When lithium on the gallium site (Li_Ga) in monoclinic gallia (tetrahedrally coordinated Ga site, charge state -2, free-carrier scattering neglected, defect concentration 1 × 10²⁰ cm⁻³) is calculated with PBEsol (partly with r2SCAN force constants) + T-matrix and Boltzmann transport (remark: the same calculation in r2SCAN missed its lab check on dopants that give free carriers; the change in the bonds probably reaches beyond the atoms calculated), the mean phonon-defect scattering rate from the mass change alone (1.5 THz) is 0.33 ns⁻¹, the mean phonon-defect scattering rate from the mass change alone (2 THz) is 1.2 ns⁻¹, the mean phonon-defect scattering rate from the mass change alone (3 THz) is 5.6 ns⁻¹, the mean phonon-defect scattering rate from the mass change alone (4 THz) is 20 ns⁻¹ and the mean phonon-defect scattering rate from the mass change alone (6 THz) is 49 ns⁻¹.
When beryllium on the carbon site (Be_C) in 3C-silicon carbide (charge state +4, off-site Be (interstitial–vacancy-like), free-carrier scattering neglected, defect concentration 1×10²⁰ cm⁻³) is calculated with HSE06 (partly with r2SCAN force constants) + T-matrix and Boltzmann transport (remark: the same calculation in r2SCAN missed its lab check on dopants that give free carriers; from a small supercell, whose images affect the defect strongly), the mean phonon-defect scattering rate from the mass change alone (2 THz) is 0.00073 ns⁻¹, the mean phonon-defect scattering rate from the mass change alone (3 THz) is 0.0038 ns⁻¹, the mean phonon-defect scattering rate from the mass change alone (4 THz) is 0.012 ns⁻¹, the mean phonon-defect scattering rate from the mass change alone (6 THz) is 0.069 ns⁻¹, the mean phonon-defect scattering rate from the mass change alone (8 THz) is 0.30 ns⁻¹ and the mean phonon-defect scattering rate from the mass change alone (12 THz) is 0.51 ns⁻¹.